DFT-r2SCAN predicts that neutral C at an interstitial site in triclinic Hf2Sc2N3 in P-1 (28 atoms per supercell) has a DOS within ~0.4 eV of E_F of 0.276 states/eV per atom.
DFT-PBEsol gives substitutional Au on the Pd site (next to 3 Pb and 6 Yb) in hexagonal PbPdYb in P-62m (5.56% Au doping) (remark: doubtful: the average over energy may be far from the value at the Fermi level itself, and can even change the other way) a DOS within ~0.4 eV of E_F of 4.338 states/eV per atom.